Ge2 Ta3(100) (No. 127), 3.4 Å thick | HSE06 hybrid DFT (remark: doubtful: it includes the strain energy of another functional's geometry) | surface energy 2.53 J/m²
Sc2FeIn (P4/mmm), (110) surface, 6.7 Å film | r2SCAN meta-GGA | surface energy 1.23 J/m²
In1 N3 Sc2(010) (No. 59), 4.5 Å thick | r2SCAN+SOC (remark: doubtful: it includes the strain energy of another functional's geometry) | surface energy 1.14 J/m²
Cd3 S3 Te1 Zn1(11-20) (No. 160), 8.3 Å thick | PET-MAD-S 1.6 (machine-learned potential) | surface energy 0.62 J/m²
Ba1 F6 Ti1(11-20) (No. 166), 7.4 Å thick | vdW-DF-cx (remark: doubtful: it includes the strain energy of another functional's geometry) | surface energy 0.35 J/m²
CoSn4 (Ccce), (010) surface, 11.5 Å film | r2SCAN meta-GGA (remark: doubtful: this method may have relaxed the cell to another structure than the given one) | surface energy 0.54 J/m²
K2NiF4-type Ca2SiO4(100), 7.1 Å thick | DFT (PBEsol) | surface energy 1.21 J/m²
SrAu5Zn (I-4m2), (100) surface, 7.1 Å film | PET-MAD-S 1.6 (machine-learned potential) | surface energy 0.89 J/m²